| formula | system | method | remark | log10 of the reactive sticking coefficient at 300 °C, neglecting site blocking by the layer |
|---|---|---|---|---|
| (CH3)3CNH2* → (CH3)3CNH* + H* on EtCp-precovered Mo(110) (2.3 EtCp/nm²) | slab area 1.75 × 10⁻¹⁴ cm² per cell | harmonic transition-state theory on optB88-vdW//rev-vdW-DF2 | the same calculation in rev-vdW-DF2 missed its lab check on clean surfaces' barriers; any barrier to entering the layer is left out; may be too fast, as any rise to the separated fragments isn't counted | -3.0 |
| reaction Ru(cymene)(tmm)* → Ru(tmm)* + cymene* on Ru(0001) precovered with 3.8 NH per nm² | 1.59 nm² cell, cymene: p-cymene, tmm: trimethylenemethane | harmonic transition-state theory on r2SCAN+rVV10//rev-vdW-DF2 | the same calculation in rev-vdW-DF2 missed its lab check on clean surfaces' barriers; the path may rise further; any barrier to entering the layer is left out; only an estimate, as no saddle converged; may be too fast, as any rise to the separated fragments isn't counted | -2.1 |
| reaction IrCp(CO)2* → Ir(CO)2* + (Cp)* on Ir(111) precovered with 1.2 (Cp) per nm² | slab area 1.61 × 10⁻¹⁴ cm² per cell | harmonic transition-state theory on RPBE//rev-vdW-DF2 | may be too fast, as any rise to the separated fragments isn't counted | -0.8 |